Relaxed structures from a DFT study of these cases:
- a 2-atom Pt cluster on Rh(111)
- a single Pt adatom on Rh(111)
- a 3-atom Pt cluster on Rh(111)
- a 4-atom Pt cluster on Rh(111)
- a 5-atom Pt cluster on Rh(111)
- a 6-atom Pt cluster on Rh(111)

They can include metastable forms and reference structures, such as a clean host or a free molecule. Learned potentials proposed many of the starting structures, and made any amorphous part.

A slab (Pt4Rh64), relaxed in RPBE with the first 32 atoms held:
68
Lattice="10.9002 0 0 5.4501 9.4399 0 0 0 25.5347" pbc="T T F"
Rh 1.362 0.787 2.035
Rh 4.088 0.787 2.035
Rh 6.812 0.787 2.035
Rh 9.538 0.787 2.035
Rh 2.725 3.147 2.035
Rh 5.45 3.147 2.035
Rh 8.175 3.147 2.035
Rh 10.9 3.147 2.035
Rh 4.088 5.506 2.035
Rh 6.812 5.506 2.035
Rh 9.538 5.506 2.035
Rh 12.262 5.506 2.035
Rh 5.45 7.866 2.035
Rh 8.175 7.866 2.035
Rh 10.9 7.866 2.035
Rh 13.625 7.866 2.035
Rh 2.725 1.573 4.259
Rh 5.45 1.573 4.259
Rh 8.175 1.573 4.259
Rh 10.9 1.573 4.259
Rh 4.088 3.933 4.259
Rh 6.812 3.933 4.259
Rh 9.538 3.933 4.259
Rh 12.262 3.933 4.259
Rh 5.45 6.293 4.259
Rh 8.175 6.293 4.259
Rh 10.9 6.293 4.259
Rh 13.625 6.293 4.259
Rh 6.812 8.653 4.259
Rh 9.538 8.653 4.259
Rh 12.262 8.653 4.259
Rh 14.988 8.653 4.259
Rh 6.812 2.36 6.427
Rh 12.262 2.363 6.44
Rh 2.727 4.718 6.448
Rh 10.898 4.718 6.448
Rh 6.812 7.084 6.434
Rh 9.54 7.078 6.44
Rh 12.262 7.082 6.448
Rh 14.984 7.078 6.44
Rh 5.454 9.437 6.434
Rh 8.171 9.437 6.434
Rh 5.448 0.007 6.464
Rh 8.177 0.007 6.463
Rh 4.093 2.355 6.463
Rh 9.532 2.354 6.463
Rh 5.457 4.718 6.463
Rh 8.168 4.717 6.463
Rh 6.812 0.733 8.625
Rh 1.362 0.784 8.627
Rh 2.704 3.15 8.645
Rh 10.92 3.15 8.645
Rh 5.404 3.173 8.625
Rh 8.221 3.173 8.625
Rh 4.074 5.522 8.645
Rh 9.551 5.522 8.645
Rh 12.263 5.506 8.635
Rh 10.893 7.847 8.645
Rh 13.632 7.847 8.645
Rh 5.452 7.867 8.627
Rh 8.173 7.867 8.627
Rh 4.071 0.777 8.712
Rh 9.553 0.777 8.712
Rh 6.812 5.525 8.712
Pt 5.422 1.557 10.758
Pt 8.202 1.557 10.758
Pt 6.812 3.965 10.758
Pt 6.812 2.36 12.807

A slab (Pt5Rh64), relaxed in PBEsol with the first 32 atoms held:
69
Lattice="10.692 0 0 5.346 9.2596 0 0 0 25.047" pbc="T T F"
Rh 1.336 0.772 1.996
Rh 4.01 0.772 1.996
Rh 6.682 0.772 1.996
Rh 9.356 0.772 1.996
Rh 2.673 3.087 1.996
Rh 5.346 3.087 1.996
Rh 8.019 3.087 1.996
Rh 10.692 3.087 1.996
Rh 4.01 5.401 1.996
Rh 6.682 5.401 1.996
Rh 9.356 5.401 1.996
Rh 12.028 5.401 1.996
Rh 5.346 7.716 1.996
Rh 8.019 7.716 1.996
Rh 10.692 7.716 1.996
Rh 13.365 7.716 1.996
Rh 2.673 1.543 4.178
Rh 5.346 1.543 4.178
Rh 8.019 1.543 4.178
Rh 10.692 1.543 4.178
Rh 4.01 3.858 4.178
Rh 6.682 3.858 4.178
Rh 9.356 3.858 4.178
Rh 12.028 3.858 4.178
Rh 5.346 6.173 4.178
Rh 8.019 6.173 4.178
Rh 10.692 6.173 4.178
Rh 13.365 6.173 4.178
Rh 6.682 8.488 4.178
Rh 9.356 8.488 4.178
Rh 12.028 8.488 4.178
Rh 14.702 8.488 4.178
Rh 2.676 0.002 6.334
Rh 5.35 0.005 6.335
Rh 8.016 0.005 6.335
Rh 10.69 0.002 6.334
Rh 1.337 2.313 6.336
Rh 4.013 2.31 6.347
Rh 6.683 2.312 6.343
Rh 9.353 2.31 6.347
Rh 2.673 4.623 6.326
Rh 5.345 4.623 6.325
Rh 8.021 4.623 6.325
Rh 10.693 4.623 6.326
Rh 4.01 6.945 6.328
Rh 6.683 6.947 6.334
Rh 9.356 6.945 6.327
Rh 12.029 6.949 6.351
Rh 6.683 0.771 8.438
Rh 1.337 0.771 8.497
Rh 3.959 0.808 8.489
Rh 9.408 0.808 8.489
Rh 2.665 3.098 8.49
Rh 5.335 3.131 8.52
Rh 8.032 3.132 8.52
Rh 10.702 3.098 8.49
Rh 4.018 5.388 8.476
Rh 6.683 5.405 8.466
Rh 9.349 5.388 8.474
Rh 12.03 5.377 8.483
Rh 10.688 7.645 8.485
Rh 13.371 7.645 8.485
Rh 5.366 7.699 8.521
Rh 8.002 7.699 8.521
Pt 5.391 1.575 10.586
Pt 7.975 1.575 10.585
Pt 9.414 8.533 10.55
Pt 12.03 8.451 10.632
Pt 14.645 8.533 10.55

A slab (Pt5Rh64), relaxed in PBEsol with the first 32 atoms held:
69
Lattice="10.692 0 0 5.346 9.2596 0 0 0 25.047" pbc="T T F"
Rh 1.336 0.772 1.996
Rh 4.01 0.772 1.996
Rh 6.682 0.772 1.996
Rh 9.356 0.772 1.996
Rh 2.673 3.087 1.996
Rh 5.346 3.087 1.996
Rh 8.019 3.087 1.996
Rh 10.692 3.087 1.996
Rh 4.01 5.401 1.996
Rh 6.682 5.401 1.996
Rh 9.356 5.401 1.996
Rh 12.028 5.401 1.996
Rh 5.346 7.716 1.996
Rh 8.019 7.716 1.996
Rh 10.692 7.716 1.996
Rh 13.365 7.716 1.996
Rh 2.673 1.543 4.178
Rh 5.346 1.543 4.178
Rh 8.019 1.543 4.178
Rh 10.692 1.543 4.178
Rh 4.01 3.858 4.178
Rh 6.682 3.858 4.178
Rh 9.356 3.858 4.178
Rh 12.028 3.858 4.178
Rh 5.346 6.173 4.178
Rh 8.019 6.173 4.178
Rh 10.692 6.173 4.178
Rh 13.365 6.173 4.178
Rh 6.682 8.488 4.178
Rh 9.356 8.488 4.178
Rh 12.028 8.488 4.178
Rh 14.702 8.488 4.178
Rh 1.34 2.308 6.326
Rh 4.008 2.308 6.326
Rh 6.68 2.31 6.342
Rh 9.36 2.309 6.343
Rh 5.342 4.622 6.319
Rh 8.02 4.623 6.308
Rh 10.697 4.622 6.318
Rh 13.366 4.643 6.331
Rh 6.68 6.945 6.329
Rh 9.36 6.946 6.329
Rh 5.347 9.254 6.336
Rh 8.02 9.258 6.33
Rh 10.693 9.253 6.336
Rh 13.366 9.257 6.332
Rh 4.014 6.947 6.351
Rh 12.026 6.947 6.352
Rh 6.666 5.399 8.386
Rh 9.374 5.399 8.386
Rh 1.334 0.8 8.481
Rh 4.014 0.799 8.48
Rh 6.678 0.752 8.493
Rh 9.363 0.752 8.494
Rh 8.02 3.032 8.5
Rh 2.675 3.092 8.472
Rh 5.337 3.074 8.539
Rh 10.704 3.074 8.538
Rh 4 5.397 8.502
Rh 12.041 5.396 8.502
Rh 13.366 7.716 8.492
Rh 8.02 7.78 8.492
Rh 5.329 7.739 8.554
Rh 10.712 7.739 8.555
Pt 6.671 6.755 10.54
Pt 9.37 6.754 10.54
Pt 6.673 4.003 10.55
Pt 9.367 4.003 10.55
Pt 8.02 5.39 12.282

A slab (Pt5Rh64, net moment 1.7 μB), relaxed in r2SCAN+rVV10 with the first 32 atoms held:
69
Lattice="10.7147 0 0 5.3573 9.2792 0 0 0 25.1" pbc="T T F"
Rh 1.339 0.774 2
Rh 4.019 0.774 2
Rh 6.696 0.774 2
Rh 9.376 0.774 2
Rh 2.679 3.093 2
Rh 5.357 3.093 2
Rh 8.036 3.093 2
Rh 10.715 3.093 2
Rh 4.019 5.412 2
Rh 6.696 5.412 2
Rh 9.376 5.412 2
Rh 12.054 5.412 2
Rh 5.357 7.732 2
Rh 8.036 7.732 2
Rh 10.715 7.732 2
Rh 13.393 7.732 2
Rh 2.679 1.546 4.187
Rh 5.357 1.546 4.187
Rh 8.036 1.546 4.187
Rh 10.715 1.546 4.187
Rh 4.019 3.866 4.187
Rh 6.696 3.866 4.187
Rh 9.376 3.866 4.187
Rh 12.054 3.866 4.187
Rh 5.357 6.186 4.187
Rh 8.036 6.186 4.187
Rh 10.715 6.186 4.187
Rh 13.393 6.186 4.187
Rh 6.696 8.506 4.187
Rh 9.376 8.506 4.187
Rh 12.054 8.506 4.187
Rh 14.733 8.506 4.187
Rh 2.681 0.002 6.348
Rh 5.364 0.005 6.346
Rh 8.029 0.005 6.346
Rh 10.712 0.002 6.348
Rh 2.678 4.632 6.344
Rh 5.356 4.633 6.342
Rh 8.037 4.633 6.342
Rh 10.715 4.632 6.345
Rh 9.377 6.959 6.341
Rh 14.731 6.959 6.341
Rh 1.339 2.317 6.357
Rh 4.022 2.313 6.364
Rh 6.697 2.314 6.357
Rh 9.371 2.313 6.364
Rh 6.697 6.961 6.352
Rh 12.054 6.965 6.37
Rh 1.339 0.768 8.525
Rh 3.965 0.807 8.51
Rh 6.697 0.771 8.461
Rh 9.428 0.807 8.509
Rh 2.67 3.102 8.52
Rh 5.345 3.139 8.543
Rh 8.048 3.139 8.542
Rh 10.723 3.102 8.52
Rh 4.026 5.398 8.505
Rh 6.697 5.415 8.494
Rh 9.367 5.398 8.505
Rh 12.054 5.387 8.513
Rh 5.378 7.712 8.543
Rh 8.015 7.711 8.543
Rh 10.707 7.658 8.505
Rh 13.401 7.658 8.505
Pt 5.405 1.584 10.613
Pt 7.989 1.584 10.613
Pt 9.429 8.55 10.579
Pt 14.679 8.55 10.579
Pt 12.054 8.454 10.659

A slab (Pt5Rh64), relaxed in RPBE with the first 32 atoms held:
69
Lattice="10.9002 0 0 5.4501 9.4399 0 0 0 25.5347" pbc="T T F"
Rh 1.362 0.787 2.035
Rh 4.088 0.787 2.035
Rh 6.812 0.787 2.035
Rh 9.538 0.787 2.035
Rh 2.725 3.147 2.035
Rh 5.45 3.147 2.035
Rh 8.175 3.147 2.035
Rh 10.9 3.147 2.035
Rh 4.088 5.506 2.035
Rh 6.812 5.506 2.035
Rh 9.538 5.506 2.035
Rh 12.262 5.506 2.035
Rh 5.45 7.866 2.035
Rh 8.175 7.866 2.035
Rh 10.9 7.866 2.035
Rh 13.625 7.866 2.035
Rh 2.725 1.573 4.259
Rh 5.45 1.573 4.259
Rh 8.175 1.573 4.259
Rh 10.9 1.573 4.259
Rh 4.088 3.933 4.259
Rh 6.812 3.933 4.259
Rh 9.538 3.933 4.259
Rh 12.262 3.933 4.259
Rh 5.45 6.293 4.259
Rh 8.175 6.293 4.259
Rh 10.9 6.293 4.259
Rh 13.625 6.293 4.259
Rh 6.812 8.653 4.259
Rh 9.538 8.653 4.259
Rh 12.262 8.653 4.259
Rh 14.988 8.653 4.259
Rh 2.724 4.712 6.441
Rh 5.449 4.711 6.443
Rh 8.177 4.711 6.443
Rh 10.901 4.712 6.441
Rh 9.54 7.08 6.446
Rh 14.985 7.08 6.445
Rh 2.729 0.001 6.453
Rh 5.457 0.005 6.454
Rh 8.168 0.005 6.454
Rh 10.896 0.002 6.453
Rh 1.363 2.356 6.451
Rh 4.092 2.351 6.468
Rh 6.813 2.353 6.462
Rh 9.534 2.351 6.467
Rh 6.813 7.083 6.456
Rh 12.263 7.087 6.475
Rh 6.813 0.787 8.604
Rh 2.714 3.156 8.648
Rh 10.911 3.156 8.648
Rh 4.096 5.489 8.631
Rh 6.813 5.51 8.625
Rh 9.529 5.489 8.632
Rh 12.262 5.477 8.641
Rh 1.362 0.784 8.653
Rh 4.034 0.822 8.658
Rh 9.592 0.822 8.657
Rh 5.436 3.192 8.682
Rh 8.189 3.192 8.682
Rh 5.465 7.847 8.681
Rh 8.159 7.848 8.685
Rh 10.893 7.789 8.653
Rh 13.633 7.789 8.653
Pt 5.501 1.621 10.798
Pt 8.13 1.621 10.797
Pt 12.266 8.615 10.841
Pt 9.607 8.704 10.767
Pt 14.927 8.703 10.765

A slab (Pt5Rh64, net moment 1.4 μB), relaxed in r2SCAN+rVV10 with the first 32 atoms held:
69
Lattice="10.7147 0 0 5.3573 9.2792 0 0 0 25.1" pbc="T T F"
Rh 1.339 0.774 2
Rh 4.019 0.774 2
Rh 6.696 0.774 2
Rh 9.376 0.774 2
Rh 2.679 3.093 2
Rh 5.357 3.093 2
Rh 8.036 3.093 2
Rh 10.715 3.093 2
Rh 4.019 5.412 2
Rh 6.696 5.412 2
Rh 9.376 5.412 2
Rh 12.054 5.412 2
Rh 5.357 7.732 2
Rh 8.036 7.732 2
Rh 10.715 7.732 2
Rh 13.393 7.732 2
Rh 2.679 1.546 4.187
Rh 5.357 1.546 4.187
Rh 8.036 1.546 4.187
Rh 10.715 1.546 4.187
Rh 4.019 3.866 4.187
Rh 6.696 3.866 4.187
Rh 9.376 3.866 4.187
Rh 12.054 3.866 4.187
Rh 5.357 6.186 4.187
Rh 8.036 6.186 4.187
Rh 10.715 6.186 4.187
Rh 13.393 6.186 4.187
Rh 6.696 8.506 4.187
Rh 9.376 8.506 4.187
Rh 12.054 8.506 4.187
Rh 14.733 8.506 4.187
Rh 1.343 2.311 6.342
Rh 4.014 2.311 6.342
Rh 5.352 4.63 6.333
Rh 8.036 4.631 6.322
Rh 10.72 4.63 6.333
Rh 6.692 6.958 6.345
Rh 9.38 6.958 6.345
Rh 8.036 9.277 6.347
Rh 6.693 2.314 6.358
Rh 9.379 2.314 6.358
Rh 13.393 4.652 6.354
Rh 4.021 6.958 6.368
Rh 12.051 6.958 6.368
Rh 5.356 9.272 6.351
Rh 10.715 9.273 6.351
Rh 13.393 9.274 6.352
Rh 6.681 5.411 8.407
Rh 9.391 5.411 8.407
Rh 1.335 0.798 8.508
Rh 4.022 0.798 8.509
Rh 6.69 0.754 8.524
Rh 9.382 0.754 8.524
Rh 8.036 3.034 8.518
Rh 2.678 3.095 8.501
Rh 4.008 5.407 8.533
Rh 12.063 5.407 8.533
Rh 13.393 7.731 8.523
Rh 8.036 7.794 8.513
Rh 5.345 3.078 8.564
Rh 10.727 3.078 8.564
Rh 5.335 7.757 8.577
Rh 10.736 7.757 8.577
Pt 6.679 4.002 10.573
Pt 9.392 4.002 10.574
Pt 6.672 6.776 10.563
Pt 9.4 6.776 10.563
Pt 8.036 5.403 12.296

A slab (Pt5Rh64), relaxed in RPBE with the first 32 atoms held:
69
Lattice="10.9002 0 0 5.4501 9.4399 0 0 0 25.5347" pbc="T T F"
Rh 1.362 0.787 2.035
Rh 4.088 0.787 2.035
Rh 6.812 0.787 2.035
Rh 9.538 0.787 2.035
Rh 2.725 3.147 2.035
Rh 5.45 3.147 2.035
Rh 8.175 3.147 2.035
Rh 10.9 3.147 2.035
Rh 4.088 5.506 2.035
Rh 6.812 5.506 2.035
Rh 9.538 5.506 2.035
Rh 12.262 5.506 2.035
Rh 5.45 7.866 2.035
Rh 8.175 7.866 2.035
Rh 10.9 7.866 2.035
Rh 13.625 7.866 2.035
Rh 2.725 1.573 4.259
Rh 5.45 1.573 4.259
Rh 8.175 1.573 4.259
Rh 10.9 1.573 4.259
Rh 4.088 3.933 4.259
Rh 6.812 3.933 4.259
Rh 9.538 3.933 4.259
Rh 12.262 3.933 4.259
Rh 5.45 6.293 4.259
Rh 8.175 6.293 4.259
Rh 10.9 6.293 4.259
Rh 13.625 6.293 4.259
Rh 6.812 8.653 4.259
Rh 9.538 8.653 4.259
Rh 12.262 8.653 4.259
Rh 14.988 8.653 4.259
Rh 1.364 2.352 6.443
Rh 4.086 2.352 6.443
Rh 5.449 4.712 6.438
Rh 8.175 4.714 6.431
Rh 10.901 4.712 6.438
Rh 13.625 4.731 6.447
Rh 8.175 9.435 6.449
Rh 13.625 9.437 6.449
Rh 6.81 2.356 6.464
Rh 9.539 2.357 6.464
Rh 4.091 7.081 6.468
Rh 6.809 7.078 6.452
Rh 9.541 7.078 6.452
Rh 12.258 7.081 6.468
Rh 5.45 9.433 6.452
Rh 10.9 9.433 6.452
Rh 1.358 0.815 8.637
Rh 4.091 0.815 8.638
Rh 2.725 3.151 8.63
Rh 6.791 5.505 8.556
Rh 9.559 5.505 8.556
Rh 6.806 0.763 8.652
Rh 9.544 0.763 8.652
Rh 5.441 3.133 8.707
Rh 8.175 3.087 8.667
Rh 10.909 3.133 8.708
Rh 4.071 5.501 8.656
Rh 12.278 5.501 8.656
Rh 5.432 7.888 8.723
Rh 8.175 7.929 8.659
Rh 10.918 7.888 8.723
Rh 13.625 7.867 8.652
Pt 6.799 4.074 10.759
Pt 9.551 4.074 10.759
Pt 6.794 6.891 10.751
Pt 9.556 6.891 10.751
Pt 8.175 5.494 12.524

A slab (Pt6Rh64), relaxed in PBEsol with the first 32 atoms held:
70
Lattice="10.692 0 0 5.346 9.2596 0 0 0 25.047" pbc="T T F"
Rh 1.336 0.772 1.996
Rh 4.01 0.772 1.996
Rh 6.682 0.772 1.996
Rh 9.356 0.772 1.996
Rh 2.673 3.087 1.996
Rh 5.346 3.087 1.996
Rh 8.019 3.087 1.996
Rh 10.692 3.087 1.996
Rh 4.01 5.401 1.996
Rh 6.682 5.401 1.996
Rh 9.356 5.401 1.996
Rh 12.028 5.401 1.996
Rh 5.346 7.716 1.996
Rh 8.019 7.716 1.996
Rh 10.692 7.716 1.996
Rh 13.365 7.716 1.996
Rh 2.673 1.543 4.178
Rh 5.346 1.543 4.178
Rh 8.019 1.543 4.178
Rh 10.692 1.543 4.178
Rh 4.01 3.858 4.178
Rh 6.682 3.858 4.178
Rh 9.356 3.858 4.178
Rh 12.028 3.858 4.178
Rh 5.346 6.173 4.178
Rh 8.019 6.173 4.178
Rh 10.692 6.173 4.178
Rh 13.365 6.173 4.178
Rh 6.682 8.488 4.178
Rh 9.356 8.488 4.178
Rh 12.028 8.488 4.178
Rh 14.702 8.488 4.178
Rh 0.001 0 6.328
Rh 1.339 2.316 6.328
Rh 4.011 2.314 6.329
Rh 6.684 2.314 6.328
Rh 9.356 2.315 6.328
Rh 2.674 4.631 6.328
Rh 5.347 4.63 6.345
Rh 8.021 4.631 6.328
Rh 4.01 6.946 6.328
Rh 6.685 6.946 6.328
Rh 9.362 6.949 6.337
Rh 12.024 6.949 6.337
Rh 10.693 9.254 6.337
Rh 10.693 4.637 6.352
Rh 8.026 9.257 6.352
Rh 13.36 9.256 6.352
Rh 1.319 0.783 8.484
Rh 3.955 0.805 8.491
Rh 6.74 0.805 8.49
Rh 9.376 0.783 8.484
Rh 2.674 3.087 8.49
Rh 5.348 3.108 8.522
Rh 8.021 3.087 8.488
Rh 10.693 3.065 8.484
Rh 9.357 5.338 8.49
Rh 12.031 5.337 8.49
Rh 4.029 5.392 8.522
Rh 6.668 5.393 8.522
Rh 5.348 7.718 8.488
Rh 7.965 7.749 8.49
Rh 10.694 7.717 8.451
Rh 13.423 7.749 8.49
Pt 5.348 1.463 10.563
Pt 8.091 6.214 10.564
Pt 10.694 6.151 10.639
Pt 13.297 6.214 10.563
Pt 9.337 8.5 10.64
Pt 12.051 8.501 10.639

A slab (Pt6Rh64), relaxed in PBEsol with the first 32 atoms held:
70
Lattice="10.692 0 0 5.346 9.2596 0 0 0 25.047" pbc="T T F"
Rh 1.336 0.772 1.996
Rh 4.01 0.772 1.996
Rh 6.682 0.772 1.996
Rh 9.356 0.772 1.996
Rh 2.673 3.087 1.996
Rh 5.346 3.087 1.996
Rh 8.019 3.087 1.996
Rh 10.692 3.087 1.996
Rh 4.01 5.401 1.996
Rh 6.682 5.401 1.996
Rh 9.356 5.401 1.996
Rh 12.028 5.401 1.996
Rh 5.346 7.716 1.996
Rh 8.019 7.716 1.996
Rh 10.692 7.716 1.996
Rh 13.365 7.716 1.996
Rh 2.673 1.543 4.178
Rh 5.346 1.543 4.178
Rh 8.019 1.543 4.178
Rh 10.692 1.543 4.178
Rh 4.01 3.858 4.178
Rh 6.682 3.858 4.178
Rh 9.356 3.858 4.178
Rh 12.028 3.858 4.178
Rh 5.346 6.173 4.178
Rh 8.019 6.173 4.178
Rh 10.692 6.173 4.178
Rh 13.365 6.173 4.178
Rh 6.682 8.488 4.178
Rh 9.356 8.488 4.178
Rh 12.028 8.488 4.178
Rh 14.702 8.488 4.178
Rh 2.678 0.006 6.324
Rh 5.346 0.002 6.349
Rh 8.018 0.001 6.337
Rh 10.691 0.005 6.34
Rh 1.342 2.307 6.326
Rh 6.682 2.315 6.349
Rh 9.361 2.319 6.348
Rh 2.683 4.63 6.327
Rh 5.343 4.623 6.325
Rh 8.034 4.626 6.33
Rh 10.709 4.62 6.322
Rh 6.676 6.949 6.315
Rh 9.367 6.934 6.33
Rh 12.028 6.939 6.348
Rh 14.697 6.944 6.339
Rh 4.014 2.313 6.354
Rh 6.652 5.422 8.392
Rh 9.366 5.395 8.439
Rh 7.989 7.733 8.39
Rh 1.335 0.786 8.497
Rh 6.677 0.776 8.501
Rh 9.349 0.773 8.501
Rh 8.004 3.046 8.517
Rh 2.671 3.088 8.479
Rh 10.721 3.053 8.523
Rh 3.995 5.396 8.499
Rh 12.071 5.394 8.524
Rh 13.36 7.722 8.498
Rh 5.269 7.761 8.508
Rh 10.719 7.751 8.517
Rh 4.006 0.772 8.573
Rh 5.344 3.091 8.574
Pt 6.671 6.956 10.48
Pt 9.416 3.86 10.559
Pt 6.808 4.217 10.594
Pt 10.721 6.123 10.559
Pt 9.106 8.2 10.594
Pt 8.502 5.894 11.896

A slab (Pt6Rh64), relaxed in PBEsol with the first 32 atoms held:
70
Lattice="10.692 0 0 5.346 9.2596 0 0 0 25.047" pbc="T T F"
Rh 1.336 0.772 1.996
Rh 4.01 0.772 1.996
Rh 6.682 0.772 1.996
Rh 9.356 0.772 1.996
Rh 2.673 3.087 1.996
Rh 5.346 3.087 1.996
Rh 8.019 3.087 1.996
Rh 10.692 3.087 1.996
Rh 4.01 5.401 1.996
Rh 6.682 5.401 1.996
Rh 9.356 5.401 1.996
Rh 12.028 5.401 1.996
Rh 5.346 7.716 1.996
Rh 8.019 7.716 1.996
Rh 10.692 7.716 1.996
Rh 13.365 7.716 1.996
Rh 2.673 1.543 4.178
Rh 5.346 1.543 4.178
Rh 8.019 1.543 4.178
Rh 10.692 1.543 4.178
Rh 4.01 3.858 4.178
Rh 6.682 3.858 4.178
Rh 9.356 3.858 4.178
Rh 12.028 3.858 4.178
Rh 5.346 6.173 4.178
Rh 8.019 6.173 4.178
Rh 10.692 6.173 4.178
Rh 13.365 6.173 4.178
Rh 6.682 8.488 4.178
Rh 9.356 8.488 4.178
Rh 12.028 8.488 4.178
Rh 14.702 8.488 4.178
Rh 2.669 0.004 6.329
Rh 5.349 0.005 6.332
Rh 4.002 2.31 6.337
Rh 6.691 2.31 6.337
Rh 5.33 4.62 6.321
Rh 8.012 4.628 6.32
Rh 10.694 4.624 6.329
Rh 13.357 4.626 6.337
Rh 6.677 6.94 6.321
Rh 9.364 6.949 6.317
Rh 12.035 6.945 6.332
Rh 14.701 6.954 6.337
Rh 0.009 0.006 6.357
Rh 8.021 0.001 6.352
Rh 9.365 2.319 6.357
Rh 12.022 2.311 6.362
Rh 9.335 5.394 8.398
Rh 8.002 7.702 8.398
Rh 10.713 7.729 8.428
Rh 3.988 0.835 8.51
Rh 6.736 0.823 8.524
Rh 9.369 0.779 8.497
Rh 2.688 3.095 8.49
Rh 5.352 3.098 8.485
Rh 8.016 3.094 8.509
Rh 4.023 5.401 8.485
Rh 6.636 5.374 8.502
Rh 12.073 5.351 8.509
Rh 5.351 7.71 8.509
Rh 13.436 7.737 8.524
Rh 1.335 0.778 8.582
Rh 10.697 3.082 8.582
Pt 5.411 0.003 10.537
Pt 7.995 6.159 10.502
Pt 12.064 6.999 10.536
Pt 10.444 4.935 10.589
Pt 8.159 8.892 10.589
Pt 9.861 7.236 11.883

A slab (Pt6Rh64, net moment 1.8 μB), relaxed in r2SCAN+rVV10 with the first 32 atoms held:
70
Lattice="10.7147 0 0 5.3573 9.2792 0 0 0 25.1" pbc="T T F"
Rh 1.339 0.774 2
Rh 4.019 0.774 2
Rh 6.696 0.774 2
Rh 9.376 0.774 2
Rh 2.679 3.093 2
Rh 5.357 3.093 2
Rh 8.036 3.093 2
Rh 10.715 3.093 2
Rh 4.019 5.412 2
Rh 6.696 5.412 2
Rh 9.376 5.412 2
Rh 12.054 5.412 2
Rh 5.357 7.732 2
Rh 8.036 7.732 2
Rh 10.715 7.732 2
Rh 13.393 7.732 2
Rh 2.679 1.546 4.187
Rh 5.357 1.546 4.187
Rh 8.036 1.546 4.187
Rh 10.715 1.546 4.187
Rh 4.019 3.866 4.187
Rh 6.696 3.866 4.187
Rh 9.376 3.866 4.187
Rh 12.054 3.866 4.187
Rh 5.357 6.186 4.187
Rh 8.036 6.186 4.187
Rh 10.715 6.186 4.187
Rh 13.393 6.186 4.187
Rh 6.696 8.506 4.187
Rh 9.376 8.506 4.187
Rh 12.054 8.506 4.187
Rh 14.733 8.506 4.187
Rh 0 0 6.347
Rh 1.339 2.319 6.347
Rh 4.018 2.317 6.342
Rh 6.697 2.317 6.342
Rh 9.375 2.319 6.347
Rh 8.038 4.64 6.342
Rh 13.391 4.64 6.342
Rh 6.698 6.96 6.342
Rh 9.383 6.964 6.349
Rh 12.046 6.964 6.349
Rh 14.73 6.96 6.342
Rh 10.714 9.27 6.349
Rh 5.357 4.639 6.363
Rh 10.714 4.65 6.372
Rh 8.045 9.273 6.372
Rh 13.384 9.273 6.372
Rh 1.321 0.784 8.515
Rh 3.962 0.809 8.511
Rh 6.752 0.809 8.511
Rh 9.394 0.784 8.515
Rh 2.68 3.094 8.516
Rh 5.357 3.116 8.544
Rh 8.034 3.094 8.516
Rh 10.714 3.071 8.515
Rh 9.372 5.346 8.511
Rh 12.057 5.346 8.511
Rh 4.038 5.401 8.544
Rh 6.676 5.401 8.543
Rh 5.357 7.73 8.516
Rh 10.714 7.732 8.474
Rh 7.977 7.763 8.511
Rh 13.452 7.763 8.511
Pt 5.357 1.466 10.594
Pt 8.105 6.226 10.594
Pt 13.324 6.226 10.594
Pt 10.714 6.154 10.667
Pt 9.347 8.522 10.667
Pt 12.082 8.522 10.667

A slab (Pt6Rh64), relaxed in RPBE with the first 32 atoms held:
70
Lattice="10.9002 0 0 5.4501 9.4399 0 0 0 25.5347" pbc="T T F"
Rh 1.362 0.787 2.035
Rh 4.088 0.787 2.035
Rh 6.812 0.787 2.035
Rh 9.538 0.787 2.035
Rh 2.725 3.147 2.035
Rh 5.45 3.147 2.035
Rh 8.175 3.147 2.035
Rh 10.9 3.147 2.035
Rh 4.088 5.506 2.035
Rh 6.812 5.506 2.035
Rh 9.538 5.506 2.035
Rh 12.262 5.506 2.035
Rh 5.45 7.866 2.035
Rh 8.175 7.866 2.035
Rh 10.9 7.866 2.035
Rh 13.625 7.866 2.035
Rh 2.725 1.573 4.259
Rh 5.45 1.573 4.259
Rh 8.175 1.573 4.259
Rh 10.9 1.573 4.259
Rh 4.088 3.933 4.259
Rh 6.812 3.933 4.259
Rh 9.538 3.933 4.259
Rh 12.262 3.933 4.259
Rh 5.45 6.293 4.259
Rh 8.175 6.293 4.259
Rh 10.9 6.293 4.259
Rh 13.625 6.293 4.259
Rh 6.812 8.653 4.259
Rh 9.538 8.653 4.259
Rh 12.262 8.653 4.259
Rh 14.988 8.653 4.259
Rh 0 -0.001 6.443
Rh 1.362 2.36 6.443
Rh 4.088 2.356 6.446
Rh 6.812 2.356 6.447
Rh 9.537 2.36 6.443
Rh 8.178 4.722 6.446
Rh 13.622 4.722 6.446
Rh 6.816 7.081 6.446
Rh 14.984 7.081 6.446
Rh 5.45 4.72 6.468
Rh 10.9 4.732 6.478
Rh 9.546 7.084 6.457
Rh 12.254 7.084 6.457
Rh 8.185 9.433 6.478
Rh 10.9 9.43 6.457
Rh 13.615 9.433 6.478
Rh 1.341 0.798 8.641
Rh 9.558 0.798 8.641
Rh 2.724 3.146 8.64
Rh 8.176 3.146 8.641
Rh 10.9 3.122 8.641
Rh 5.45 7.867 8.64
Rh 10.9 7.866 8.617
Rh 4.03 0.822 8.658
Rh 6.869 0.822 8.658
Rh 5.45 3.166 8.685
Rh 9.534 5.439 8.658
Rh 12.265 5.439 8.658
Rh 4.105 5.496 8.685
Rh 6.795 5.496 8.685
Rh 8.115 7.897 8.658
Rh 13.684 7.897 8.658
Pt 5.45 1.484 10.782
Pt 8.252 6.338 10.781
Pt 13.547 6.338 10.782
Pt 10.9 6.265 10.854
Pt 9.513 8.667 10.854
Pt 12.287 8.667 10.854
